Calculated properties

r²SCANh predicts that InAlS3 [R-3] has a total magnetic moment per atom of 0.0 μ_B/atom.
r2SCAN predicts that cubic Al2LiRh [Fm-3m] has a total magnetic moment per atom of 0.0 μ_B/atom.
r²SCAN+U gives Fe2O2(SO4) [R3m] a total magnetic moment per atom of 0.0 μ_B/atom.
PBE predicts that orthorhombic BaCuS3Sc [Cmcm] has a total magnetic moment per atom of 0.0 μ_B/atom.
r2SCAN gives cubic C6Cs2LiMnN6 [Fm-3m] a total magnetic moment per atom of 0.0 μ_B/atom.
r²SCANh gives tetragonal Cl4LiRbZn [I-4] a total magnetic moment per atom of 0.0 μ_B/atom.
r2SCAN gives KTiF5 [Imma] a total magnetic moment per atom of 0.0 μ_B/atom.
r²SCAN+U gives monoclinic Al5Be4Mo3O16 [Pm] a total magnetic moment per atom of 0.1 μ_B/atom.
r²SCAN+rVV10 gives tetragonal AcBiO3 [P4/nmm] a total magnetic moment per atom of 0.0 μ_B/atom.
r2SCAN gives trigonal Li3LuNd2S2Se4 [P-3m1] (remark: 4f moments left out) a total magnetic moment per atom of 0.0 μ_B/atom.
r²SCAN+U gives tetragonal NiO2Zn [P4/mmm] a total magnetic moment per atom of 0.0 μ_B/atom.
r2SCAN gives monoclinic Br4Cs2Mg [P2_1/m] a total magnetic moment per atom of 0.0 μ_B/atom.
HSEsol gives rhombohedral Br6Cs2CuSb [R3m] a total magnetic moment per atom of 0.0 μ_B/atom.
r2SCAN predicts that tetragonal Cs2F6KLa [I4/m] has a total magnetic moment per atom of 0.0 μ_B/atom.
r²SCAN+D4 gives triclinic ordered CI6.5Cl2.5 [P1] a total magnetic moment per atom of 0.0 μ_B/atom.
r2SCAN gives orthorhombic Ba3GeO9Si2 [Amm2] a total magnetic moment per atom of 0.0 μ_B/atom.